First-principles data

- 4H-SiC (No. 186), C-site vacancy (V_C), quasi-cubic (k) C site, total magnetic moment 1 μB for q = +1 and 0 μB for q = 0, metastable configuration for q = 0: hybrid DFT (HSE06) charge-state transition level (+1/0) referenced to the VBM 1.75 eV, charge-state transition level (+1/0) under the CBM 1.39 eV
- amorphous InGaZnO4 with 6.9 OH per nm², I atom (bonded to Zn of the surface; accepting an H bond from O) of reacted SiH2I2 (split into SiH2 (on O), I (on Zn) and I (on In)), coverage 0.86 per nm²: PBEsol ΔSCF on r2SCAN+rVV10 geometries (remark: not checked against measurements; one small patch, and a learned potential made the glass; the surface is metastable, as it has a lower form; other products may be lower) ΔBE(I 3d5/2) vs. I bonded to Si in SiH2I2(g) -2.73 eV